{"compound": "HgTe", "space_group": "P3221", "method": "HSE06 hybrid DFT", "calculated largest spacing between adjacent energy levels near the Fermi level [eV]": 1.360, "calculated HOMO-LUMO gap [eV]": 1.360, "expt.": "HgTe (phase not stated): band gap = 0.0 eV (zero-gap material)"}
{"compound": "AlBiO4", "space_group": "Cmmm", "method": "r2SCAN meta-GGA", "calculated largest spacing between adjacent energy levels near the Fermi level [eV]": 2.375, "calculated HOMO-LUMO gap [eV]": 0.439}
{"compound": "Ba5Hf4S13", "space_group": "I4/mmm", "system": "barium-site lead (site 2 of 3), on 1 of 10 sublattice sites", "method": "HISS", "calculated largest spacing between adjacent energy levels near the Fermi level [eV]": 1.762, "calculated HOMO-LUMO gap [eV]": 1.762}
{"compound": "SrCaSn2O6", "space_group": "Pmn21", "system": "oxygen-site fluorine (site 4 of 4), on 1 of 24 sublattice sites", "method": "WC", "calculated largest spacing between adjacent energy levels near the Fermi level [eV]": 1.884, "calculated HOMO-LUMO gap [eV]": 0.000}
{"compound": "Cu3Ga3Se2Te4", "space_group": "Cc", "system": "selenium-site antimony (site 1 of 2), on 1 of 4 sublattice sites", "method": "r2SCAN meta-GGA", "calculated largest spacing between adjacent energy levels near the Fermi level [eV]": 0.407, "calculated HOMO-LUMO gap [eV]": 0.000}
{"compound": "BaO8Cl2", "space_group": "Fddd", "method": "WC", "calculated largest spacing between adjacent energy levels near the Fermi level [eV]": 6.018, "calculated HOMO-LUMO gap [eV]": 6.018}
{"compound": "In4Al3N7", "space_group": "I-4m2", "system": "Pb substituting for In (site 1 of 2), 12.5% Pb", "method": "HSE06 hybrid DFT", "calculated largest spacing between adjacent energy levels near the Fermi level [eV]": 1.080, "calculated HOMO-LUMO gap [eV]": 0.000}
{"compound": "wurtzstannite Cu2ZnSnS4", "method": "HSE06 hybrid DFT", "calculated largest spacing between adjacent energy levels near the Fermi level [eV]": 1.337, "calculated HOMO-LUMO gap [eV]": 1.337}
{"compound": "orthorhombic KNbO3", "system": "oxygen-site hydrogen (6-fold site), on 1 of 18 sublattice sites", "method": "r2SCAN meta-GGA", "calculated largest spacing between adjacent energy levels near the Fermi level [eV]": 2.091, "calculated HOMO-LUMO gap [eV]": 0.000}
{"compound": "TiPt4S10", "space_group": "P-3m1", "method": "PBE0", "calculated largest spacing between adjacent energy levels near the Fermi level [eV]": 1.337, "calculated HOMO-LUMO gap [eV]": 1.337}
{"compound": "MgCd2SSe2", "space_group": "Cm", "system": "selenium-site bismuth (site 4 of 4), on 1 of 12 sublattice sites", "method": "HISS", "calculated largest spacing between adjacent energy levels near the Fermi level [eV]": 1.116, "calculated HOMO-LUMO gap [eV]": 1.116, "net magnetic moment of the simulation cell (spin only) [μ_B]": 1, "max. atomic spin moment ms [μ_B]": 0.306}
{"compound": "α-LaB3O6", "system": "oxygen-site selenium (site 1 of 3), on 1 of 36 sublattice sites", "method": "Hartree-Fock", "calculated largest spacing between adjacent energy levels near the Fermi level [eV]": 12.84, "calculated HOMO-LUMO gap [eV]": 12.84}